r²SCAN+U run on FeSc(BO3)2 (R-3) finished: volume = 9.5 Å³/atom
r²SCAN+U run on Gd2CuMnO6 (#11) finished: bulk modulus = 176 GPa
r2SCAN run on MnNi4Al2Ge (#166) finished: largest atomic moment = 3.67 μB, magnetisation = 0.00 T, size of the spin polarisation at Fermi level = 0.00 %, lead of parallel spins over the best other order = -14 meV per magnetic atom
r2SCAN run on Ca2YCu2Si2S (#11) finished: density = 3.92 g/cm³, energy above competing phases = 79 meV/atom, cohesive energy = 4.53 eV/atom, states at Fermi level = 0.39 per eV per atom